Calculated properties

compound  symmetry  system  theory  remark  result
Al(CH3)3* → Al(CH3)2* + CH3* on F-precovered (11.9 nm⁻²) Al/Rh-terminated RhAl(110)  -  surface cell area 1.01 nm²  harmonic transition-state theory on rev-vdW-DF2  this method missed its lab check on clean surfaces' barriers; the layer has a lower arrangement that the search missed; the saddle has no imaginary mode on a rigid slab; the surface itself rearranges; counts from the reactant's rearranged layer; may include a further rebuilding of the surface; may be too fast, as any rise to the separated fragments isn't counted  log10(reaction probability per collision from the gas) at 300 °C, site blocking by the layer ignored 0.0
2H-aluminum nitride  -  Mo on the Al site (Mo_Al), charge +2, spin 1/2, about Cs symmetry, nucleus: Mo with 4 N at 1.88 to 1.95 Å, part of the defect and with the most spin  DFT-HSE06  transition-metal guests' couplings missed their lab check; the orbital term is left out, and may be large  ⁹⁵Mo hyperfine A-tensor eigenvalue with the smallest absolute value 41.0 MHz; intermediate-magnitude principal value of the ⁹⁵Mo hyperfine tensor 41.1 MHz; principal value of A(⁹⁵Mo) largest in magnitude 134 MHz; ⁹⁵Mo Fermi-contact coupling A_FC (core-polarization part) 17.0 MHz
a single Pd adatom at a B step (with a triangular microfacet) of Ti(0001)  -  -  transition-state theory on RPBE with PBEsol's prefactor  the same calculation in r2SCAN+rVV10 missed its lab check on barriers  step-edge diffusion hop rate per path along the lower side of the step at 25 °C 1.5e+10 s⁻¹; step-edge diffusion hop rate per path along the lower side of the step at 100 °C 3.7e+10 s⁻¹
oxygen-vacancy–selenium complex near the interface of an amorphous SiO2 film on amorphous InGaZnO4  -  within non-crystalline InGaZnO4, 0.8 Å from interface no. 1  DFT-HSE06  one site in one model; a lower structure may be missing; includes a wider rearrangement of the stack; not checked against measurements  binding energy of Se relative to a free Se atom (positive if bound), Fermi level at the VBM of amorphous InGaZnO4 4.38 eV; energy required to remove the Se atom to a free atom, with the Fermi level at midgap of amorphous InGaZnO4 1.75 eV
gaseous In(C5Me5)Me2  -  name: dimethyl(pentamethylcyclopentadienyl)indium  G0W0@ωB97X-D3(BJ)//ωB97X-D3(BJ)  not checked against measurements  vertical ionization energy from occupied level 8 (counted from the HOMO, degenerate levels as one) 13.5 eV; vertical ionization energy from occupied level 9 (counted from the HOMO, degenerate levels as one) 13.8 eV; vertical ionization energy from occupied level 10 (counted from the HOMO, degenerate levels as one) 14.3 eV; vertical ionization energy from occupied level 11 (counted from the HOMO, degenerate levels as one) 14.4 eV; vertical ionization energy from occupied level 12 (counted from the HOMO, degenerate levels as one) 14.9 eV; vertical ionization energy from occupied level 13 (counted from the HOMO, degenerate levels as one) 15.0 eV
clean iridium (111) surface  -  ordered monolayer of the phosphonic acid C11H23O3P (R-PO(OH)2 → RPO3H* + ½ H2, R = undec-10-enyl), areal density 4.49 nm⁻², 2-molecule supercell  rev-vdW-DF2  not checked against measurements  work function of the surface without the monolayer 5.78 eV
ordered Ga0.875Al0.125As  F-43m  Ta interstitial (Ta_i), chemically ordered alloy  DFT-HSE06  a lower state may be missing; spin-orbit coupling matters here, and is left out; less sure for a partly filled d or f shell; this method missed its lab check  trap level E_t − E_v (2+/+) 0.85 eV; trap depth E_c − E_t (2+/+) 0.63 eV; trap level E_t − E_v (+/0) 1.29 eV; trap depth E_c − E_t (+/0) 0.19 eV
one H2 molecule on free-standing monolayer 1H-MoS2 with a vacancy of one Mo and all its six S neighbours  -  -  HSE06-D3(BJ) on r2SCAN+rVV10 geometries  r2SCAN+rVV10 missed its lab check on the few such cases measured; the molecule can also react with the sheet  ΔE_ads in the physisorption well (negative when bound) -0.091 eV
the gas-phase ligand exchange Ta(CH3)3Cl2 + GeH4 → TaH(CH3)2Cl2 + GeH3CH3  -  -  transition-state theory with Eckart tunneling on ωB97M-V//ωB97X-D3(BJ)  not checked against measurements  log₁₀ of the rate coefficient in cm³ molecule⁻¹ s⁻¹ at 100 °C in the high-pressure limit -35.7; log₁₀ of the rate coefficient in cm³ molecule⁻¹ s⁻¹ at 200 °C in the high-pressure limit -31.2; log₁₀ of the rate coefficient in cm³ molecule⁻¹ s⁻¹ at 300 °C in the high-pressure limit -28.2; log₁₀ of the rate coefficient in cm³ molecule⁻¹ s⁻¹ at 400 °C in the high-pressure limit -26.1
W(110), with half a layer of O in threefold hollows (2×1)  -  surface W atom (bonded to H, O and 10 W, and to O of the adsorbate; 1.1 Å below the adsorbate-free surface's top heavy atom) beside the adsorbed product of the step MeOH → OMe* + H* (MeOH dissociates at a bond to H), coverage 0.88 per nm²  RPBE ΔSCF on r2SCAN+rVV10 geometries  its lab check passed, but had no case like this; the product may have lower forms  W 4f7/2 binding energy (referenced to the Fermi level, calibrated to one measured line) 31.73 eV; E_B(W 4f7/2) − E_B(substrate W 4f7/2) 0.34 eV
zircon-type hafnium silicate  -  P-N pair (P_Si–N_O), charge state 0, Cs symmetry  PBEsol at r2SCAN's lattice  -  N–P bond length at the defect 1.561 Å
third transition state in the aqueous cleavage of the Si-N bond of Si(NHSiH3)2(NH2)-NH2 (a cluster model of silicon nitride) by HO2⁻ (keeping its O-O bond)  -  3 further explicit waters, etchant at 1 mol/L, associative path; at this point: Si-N breaks  B3LYP-D4/C-PCM  -  r(Si–N_leaving) 2.494 Å; imaginary-mode frequency ν_i (magnitude) 128 cm^-1